Calculated properties

Li2SrSnTeSe3 [Cm] was studied in r2SCAN meta-GGA, where its E_form equals -1.24 eV atom⁻¹. HfTi2S3Se3 [P3m1] was studied in HSE06+D3(BJ), where its calculated smallest direct gap equals 0.841 eV.